DFT results

strontium copper fluoride SrCu2F6 [C2/m]
functional: r²SCAN
density ρ: 4.18 g/cm3
E_hull (compound itself excluded from the hull): 48 meV/atom
cohesive energy (E_coh): 4.25 eV per atom